Crystal & Space group & System & Method & Remark & Highest-frequency Γ mode without LO–TO splitting [cm⁻¹] \\
\hline
Pb$_2$SrTe$_3$ & P$\bar{3}$m1 & - & PBEsol & without LO-TO splitting & 136 \\
Sn$_2$ZnHgSb$_4$ & I$\bar{4}$ & - & PET-OMAD-S (machine-learned potential) & without LO-TO splitting & 189 \\
BiLa$_2$Sb$_2$ & Immm & - & HSE06 & without LO-TO splitting & 146 \\
TaGaBa$_2$O$_6$ & Fm$\bar{3}$m & - & r2SCAN & without LO-TO splitting & 789 \\
ThLi$_2$K$_2$O$_4$ & C2/m & biaxially strained by -1.5% in the (001) plane & r2SCAN & without LO-TO splitting & 570 \\
Tl$_2$CaO$_2$ & R$\bar{3}$m & - & LDA & without LO-TO splitting & 457 \\
YRuAl & P-62m & - & HSE06 & without LO-TO splitting & 322 \\
Ir$_3$Nb & Pm$\bar{3}$m & uniaxial [110] strain of +3%, laterally clamped & PET-MAD-S 1.6 (machine-learned potential) & without LO-TO splitting & 165 \\
Ru$_2$HfSi$_2$ & I4/mmm & - & PBEsol & without LO-TO splitting & 522 \\
Zr4PdAg & I422 & - & r2SCAN & without LO-TO splitting & 237 \\
PtMoNb$_2$ & Fm$\bar{3}$m & - & HSE06 & without LO-TO splitting & 217 \\
ScMoV4 & F-43m & - & PBEsol & without LO-TO splitting & 332 \\
IrMn$_2$Ge & P4/mmm & - & HSE03 & without LO-TO splitting & 275 \\
Hf5BN4 & I4/m & at 3 GPa & r2SCAN & without LO-TO splitting & 690 \\
Pb$_2$Ba & P$\bar{3}$m1 & - & MACE-MPA-0 (machine-learned potential) & without LO-TO splitting & 103 \\
beta-MoB & Cmcm & - & HSE06 & without LO-TO splitting & 695 \\